First-principles data

formula & space group & system & method & remark & result \\
\hline
Si-substituted Hf$_{0.5}$Zr$_{0.5}$O$_2$ (monoclinic, P21/c) with a Si cation fraction of 6.25% & - & polar-phase (111) in-plane lattice, ε$_∥$ = -2%, this phase in its lowest-energy epitaxial orientation, single quasirandom Hf$_{15}$Zr$_{15}$Si$_2$O$_{64}$ supercell & r2SCAN+rVV10 & the monoclinic phase is strongly distorted & density (ρ) 7.761 g/cm³; effective infrared-active mode frequency 311 cm-1 \\
wurtzite GaN with Sc on 41.7% of the cation sites & - & (0001) film at +1% biaxial strain, one quasi-random Ga28Sc20N48 cell & r2SCAN+rVV10 & - & density (ρ) 4.860 g/cm³; effective polar phonon frequency perpendicular to the c axis 529 cm-1; effective polar phonon frequency along c 435 cm-1 \\
solid Ga(C4H10NO)(Me)2 (C4H10NO has SMILES CNCCC[O-]) & - & crystalline molecular solid of P21 symmetry, 2 formula units per primitive unit cell & rev-vdW-DF2 & - & D$_{calc}$ 1.430 g/cm³; unit cell dimension along the unique axis 7.126 angstrom \\
polar Pca2₁ orthorhombic HfO$_2$ & - & film orientation (011), biaxial strain ε = -2% & r2SCAN+rVV10 & - & density (ρ) 10.796 g/cm³; effective infrared-active mode frequency 326 cm-1 \\
Ru & P63/mmc & randomly placed interstitial C atoms, 6.2 per 100 lattice sites & DFT (PBEsol) & - & D$_{calc}$ 12.3 g/cm³; volume change relative to the perfect crystal with the same number of lattice sites (uncertainty at least 0.5 percentage points) 3.6 % \\
Rh$_{80}$B$_{20}$ (amorphous) & - & liquid-quenched & DFT (PBEsol) & a learned potential made the glass & mass density (ρ$_m$) 11.3 g/cm³ \\
cobalt disilicide (CoSi$_2$) & Fm$\bar{3}$m & randomly distributed C_Si substitutional defects, concentration 9% on the silicon sublattice, 5.8 per 100 sites overall & DFT (PBEsol) & many defects may have changed form on relaxing; not fully relaxed & D$_{calc}$ 5.16 g/cm³; volume change relative to the perfect crystal with the same number of lattice sites (uncertainty at least 0.5 percentage points) -3.8 % \\
solid Ga3(C6H14Sb)3(Me)6 (C6H14Sb has SMILES C[CH](C)[Sb-][CH](C)C) & - & molecular crystal, space group P21/c, 4 formula units per primitive cell & rev-vdW-DF2 & - & D$_{calc}$ 1.711 g/cm³; unit cell dimension along the unique axis 10.427 angstrom \\
solid Al2(StBu)6 & - & molecular crystal, space group P-1, 1 formula unit per primitive cell, an ordered model of a disordered crystal & rev-vdW-DF2 & - & D$_{calc}$ 1.189 g/cm³ \\
zinc- and titanium-codoped wurtzite AlN, with 4.17% and 4.17% of cation sites occupied, respectively & - & 0 GPa, Al$_{44}$Zn$_2$Ti$_2$N$_{48}$ quasirandom supercell, single configuration & r2SCAN+rVV10 & - & density (ρ) 3.437 g/cm³; effective polar phonon frequency perpendicular to the c axis 661 cm-1; effective polar phonon frequency along c 601 cm-1 \\
Si-substituted ZrO$_2$ (monoclinic, P21/c) with a Si cation fraction of 6.25% & - & polar-phase (001) in-plane lattice, ε$_∥$ = +1%, this phase in its lowest-energy epitaxial orientation, single quasirandom Zr$_{30}$Si$_2$O$_{64}$ supercell & r2SCAN+rVV10 & - & density (ρ) 5.673 g/cm³; effective infrared-active mode frequency 360 cm-1 \\
polar Pca2₁ orthorhombic Hf$_{0.5}$Zr$_{0.5}$O$_2$ & - & (011) layer biaxially strained by -3%, one Hf$_{16}$Zr$_{16}$O$_{64}$ quasirandom cell, no configurational averaging & r2SCAN+rVV10 & - & density (ρ) 8.535 g/cm³; effective infrared-active mode frequency 323 cm-1 \\
tetragonal P42/nmc HfO$_2$ containing 6.25 Sr atoms per 100 cation sites and 3.12 compensating vacancies per 100 O sites (dopants successively filling adjacent cation sheets normal to the polar phase's [010] direction) & - & Hf$_{30}$Sr$_2$O$_{62}$ periodic cell, no epitaxial constraint, relaxed lattice & r2SCAN+rVV10 & the tetragonal cell is distorted, and is tetragonal only on average & density (ρ) 10.152 g/cm³; effective infrared-active mode frequency 248 cm-1 \\
t-Hf$_{0.5}$Zr$_{0.5}$O$_2$:Sc (P42/nmc) with 18.8% Sc on the cation sublattice and 4.69% charge-compensating V_O on the O sublattice & - & 0 GPa, Hf$_{13}$Zr$_{13}$Sc$_6$O$_{61}$ quasirandom supercell, single configuration & r2SCAN+rVV10 & the tetragonal cell is distorted, and is tetragonal only on average; nearer to cubic than to tetragonal & density (ρ) 7.522 g/cm³; effective infrared-active mode frequency 259 cm-1 \\
solid Ti(C5H5)2(OMe)Cl & - & molecular solid, Pbca (No. 61), 8 formula units per unit cell & rev-vdW-DF2 & - & D$_{calc}$ 1.568 g/cm³; minimum cell length 11.367 angstrom; intermediate unit cell dimension 12.439 angstrom; max(a, b, c) 14.649 angstrom \\
wurtzite Al0.83Sc0.17N with Lu on 8.33% of the cation sites & - & stress-free, one quasi-random Al36Sc8Lu4N48 cell & r2SCAN+rVV10 & - & density (ρ) 4.110 g/cm³; effective polar phonon frequency perpendicular to the c axis 619 cm-1; effective polar phonon frequency along c 516 cm-1 \\